Computed values

gaseous TeF, name: tellurium monofluoride
functional: binary-encounter-Bethe (BEB) theory on G0W0 levels//ωB97X-D3(BJ)
remark: not checked against measurements
10 eV total electron ionisation (EI) cross-section: 0.244 Å²
12 eV total electron ionisation (EI) cross-section: 0.856 Å²
15 eV total electron ionisation (EI) cross-section: 1.66 Å²
20 eV total electron ionisation (EI) cross-section: 2.99 Å²
30 eV total electron ionisation (EI) cross-section: 4.75 Å²
50 eV total electron ionisation (EI) cross-section: 5.96 Å²

gaseous TeCl(OtBu), name: (tert-butoxo)chlorotellurium
functional: binary-encounter-Bethe (BEB) theory on Hartree-Fock orbitals with an ωB97M-V threshold
remark: not checked against measurements
10 eV total electron ionisation (EI) cross-section: 0.518 Å²
12 eV total electron ionisation (EI) cross-section: 1.09 Å²
15 eV total electron ionisation (EI) cross-section: 2.82 Å²
20 eV total electron ionisation (EI) cross-section: 7.03 Å²
30 eV total electron ionisation (EI) cross-section: 13.2 Å²
50 eV total electron ionisation (EI) cross-section: 18.2 Å²

gaseous MoOBr, name: bromooxomolybdenum
functional: binary-encounter-Bethe (BEB) theory on G0W0 levels//ωB97X-D3(BJ)
remark: not checked against measurements
10 eV total electron ionisation (EI) cross-section: 0.151 Å²
12 eV total electron ionisation (EI) cross-section: 0.757 Å²
15 eV total electron ionisation (EI) cross-section: 2.44 Å²
20 eV total electron ionisation (EI) cross-section: 5.05 Å²
30 eV total electron ionisation (EI) cross-section: 8.18 Å²
50 eV total electron ionisation (EI) cross-section: 10.5 Å²

gaseous Nb(SiMe3)F4, name: tetrafluoro(trimethylsilyl)niobium
functional: binary-encounter-Bethe (BEB) theory on G0W0 levels//ωB97X-D3(BJ)
remark: not checked against measurements
10 eV total electron ionisation (EI) cross-section: 0.0860 Å²
12 eV total electron ionisation (EI) cross-section: 0.487 Å²
15 eV total electron ionisation (EI) cross-section: 1.72 Å²
20 eV total electron ionisation (EI) cross-section: 6.14 Å²
30 eV total electron ionisation (EI) cross-section: 13.0 Å²
50 eV total electron ionisation (EI) cross-section: 19.0 Å²

gaseous CoI(CO)2, name: dicarbonyliodocobalt
functional: binary-encounter-Bethe (BEB) theory on G0W0 levels//ωB97X-D3(BJ)
remark: not checked against measurements
10 eV total electron ionisation (EI) cross-section: 0.558 Å²
12 eV total electron ionisation (EI) cross-section: 1.76 Å²
15 eV total electron ionisation (EI) cross-section: 3.46 Å²
20 eV total electron ionisation (EI) cross-section: 5.99 Å²
30 eV total electron ionisation (EI) cross-section: 10.2 Å²
50 eV total electron ionisation (EI) cross-section: 13.7 Å²

gaseous RhBr3, name: rhodium tribromide
functional: binary-encounter-Bethe (BEB) theory on Hartree-Fock orbitals with an ωB97M-V threshold
remark: not checked against measurements; a ground state's spin is unsure
10 eV total electron ionisation (EI) cross-section: 0.109 Å²
12 eV total electron ionisation (EI) cross-section: 0.954 Å²
15 eV total electron ionisation (EI) cross-section: 3.44 Å²

gaseous Hf(MeCp)2Me(OMe), name: methoxo(methyl)bis(methylcyclopentadienyl)hafnium
functional: binary-encounter-Bethe (BEB) theory on G0W0 levels//ωB97X-D3(BJ)
remark: not checked against measurements
10 eV total electron ionisation (EI) cross-section: 1.29 Å²
12 eV total electron ionisation (EI) cross-section: 3.48 Å²
15 eV total electron ionisation (EI) cross-section: 8.24 Å²
20 eV total electron ionisation (EI) cross-section: 17.8 Å²
30 eV total electron ionisation (EI) cross-section: 31.3 Å²
50 eV total electron ionisation (EI) cross-section: 41.8 Å²

gaseous BFCl, name: chlorofluoroboron
functional: binary-encounter-Bethe (BEB) theory on G0W0 levels//ωB97X-D3(BJ)
remark: not checked against measurements
10 eV total electron ionisation (EI) cross-section: 0.0227 Å²
12 eV total electron ionisation (EI) cross-section: 0.164 Å²
15 eV total electron ionisation (EI) cross-section: 0.626 Å²
20 eV total electron ionisation (EI) cross-section: 1.79 Å²
30 eV total electron ionisation (EI) cross-section: 3.73 Å²
50 eV total electron ionisation (EI) cross-section: 5.47 Å²

gaseous InMe2(hfac), name: (hexafluoroacetylacetonato)dimethylindium
functional: binary-encounter-Bethe (BEB) theory on G0W0 levels//ωB97X-D3(BJ)
remark: not checked against measurements
10 eV total electron ionisation (EI) cross-section: 0.0469 Å²
12 eV total electron ionisation (EI) cross-section: 0.591 Å²
15 eV total electron ionisation (EI) cross-section: 2.05 Å²
20 eV total electron ionisation (EI) cross-section: 6.66 Å²
30 eV total electron ionisation (EI) cross-section: 15.3 Å²
50 eV total electron ionisation (EI) cross-section: 24.3 Å²

gaseous SnH(CF3), name: hydrido(trifluoromethyl)tin
functional: binary-encounter-Bethe (BEB) theory on G0W0 levels//ωB97X-D3(BJ)
remark: not checked against measurements
10 eV total electron ionisation (EI) cross-section: 0.0769 Å²
12 eV total electron ionisation (EI) cross-section: 0.509 Å²
15 eV total electron ionisation (EI) cross-section: 1.26 Å²
20 eV total electron ionisation (EI) cross-section: 2.95 Å²
30 eV total electron ionisation (EI) cross-section: 5.81 Å²
50 eV total electron ionisation (EI) cross-section: 8.38 Å²

gaseous GaCp, name: (cyclopentadienyl)gallium
functional: binary-encounter-Bethe (BEB) theory on G0W0 levels//ωB97X-D3(BJ)
remark: not checked against measurements
10 eV total electron ionisation (EI) cross-section: 0.597 Å²
12 eV total electron ionisation (EI) cross-section: 1.73 Å²
15 eV total electron ionisation (EI) cross-section: 3.57 Å²
20 eV total electron ionisation (EI) cross-section: 6.87 Å²
30 eV total electron ionisation (EI) cross-section: 11.4 Å²
50 eV total electron ionisation (EI) cross-section: 15.0 Å²

gaseous RhI2, name: rhodium diiodide
functional: binary-encounter-Bethe (BEB) theory on G0W0 levels//ωB97X-D3(BJ)
remark: not checked against measurements; a ground state's spin is unsure
10 eV total electron ionisation (EI) cross-section: 0.205 Å²
12 eV total electron ionisation (EI) cross-section: 2.05 Å²
15 eV total electron ionisation (EI) cross-section: 5.26 Å²
20 eV total electron ionisation (EI) cross-section: 9.35 Å²
30 eV total electron ionisation (EI) cross-section: 14.0 Å²
50 eV total electron ionisation (EI) cross-section: 16.8 Å²

gaseous InCl2(dmae), name: dichloro(2-dimethylaminoethoxo)indium
functional: binary-encounter-Bethe (BEB) theory on G0W0 levels//ωB97X-D3(BJ)
remark: not checked against measurements
10 eV total electron ionisation (EI) cross-section: 0.00806 Å²
12 eV total electron ionisation (EI) cross-section: 0.737 Å²
15 eV total electron ionisation (EI) cross-section: 3.42 Å²
20 eV total electron ionisation (EI) cross-section: 8.85 Å²
30 eV total electron ionisation (EI) cross-section: 16.9 Å²
50 eV total electron ionisation (EI) cross-section: 23.9 Å²

gaseous TaFCl, name: chlorofluorotantalum
functional: binary-encounter-Bethe (BEB) theory on Hartree-Fock orbitals with an ωB97M-V threshold
remark: not checked against measurements; a ground state's spin is unsure
10 eV total electron ionisation (EI) cross-section: 0.382 Å²
12 eV total electron ionisation (EI) cross-section: 0.938 Å²
15 eV total electron ionisation (EI) cross-section: 2.08 Å²

gaseous RuBr4, name: ruthenium tetrabromide
functional: binary-encounter-Bethe (BEB) theory on G0W0 levels//ωB97X-D3(BJ)
remark: not checked against measurements
10 eV total electron ionisation (EI) cross-section: 0.186 Å²
12 eV total electron ionisation (EI) cross-section: 1.33 Å²
15 eV total electron ionisation (EI) cross-section: 5.11 Å²
20 eV total electron ionisation (EI) cross-section: 10.8 Å²
30 eV total electron ionisation (EI) cross-section: 17.6 Å²
50 eV total electron ionisation (EI) cross-section: 22.1 Å²

gaseous Pt(PF3)3, name: tris(trifluorophosphine)platinum
functional: binary-encounter-Bethe (BEB) theory on G0W0 levels//ωB97X-D3(BJ)
remark: not checked against measurements
10 eV total electron ionisation (EI) cross-section: 0.0980 Å²
12 eV total electron ionisation (EI) cross-section: 0.896 Å²
15 eV total electron ionisation (EI) cross-section: 2.28 Å²
20 eV total electron ionisation (EI) cross-section: 5.61 Å²
30 eV total electron ionisation (EI) cross-section: 12.9 Å²
50 eV total electron ionisation (EI) cross-section: 20.2 Å²